Simulation summary

Q: What does r²SCAN give for diffusion of O-site F via O vacancies in corundum Al2O3 (+1 charge state) (remark: At the highest saddle the closed shell isn't the lowest electronic state)?
A: The migration barrier (in all three dimensions) is 4.71 eV and the top of the highest hop in which the guest moves is 4.49 eV.

Q: What does RPA+ on r2SCAN's orbitals give for Ca interstitial migration in bixbyite In2O3 (+2 charge state) (remark: this method missed its lab check)?
A: The migration barrier (in all three dimensions) is 1.48 eV.

Q: What does r²SCAN give for Pt interstitial migration in zircon-type ZrSiO4 (+2 charge state)?
A: The migration barrier (along [0 0 1]) is 1.11 eV and the upper bound on the migration barrier (in all three dimensions) is 2.62 eV.

Q: What does r2SCAN on a learned potential's paths give for Sr vacancy (V_{Sr}) diffusion in orthorhombic HfSrO3 (Pnma) (ion charge: 2, path: the easiest)?
A: The migration barrier is 3.46 eV.